At the HSE06 on r2SCAN geometries level, a Zn atom (bonded to 4 O; 2.83 Å from the defect) at interstitial H (charge -1; as H on metal; nearest metals Ga at 1.6 Å, Zn at 1.7 Å, Zn at 2.8 Å, Ga at 3.1 Å and Zn at 3.4 Å) in amorphous Ga-Zn-O with Ga:Zn = 1:2 (remark: such values missed their lab check; a learned potential made the glass; usually not the lowest form at this charge; includes a lasting rearrangement of the glass) shows a ⁶⁷Zn C_Q of -30.5 MHz.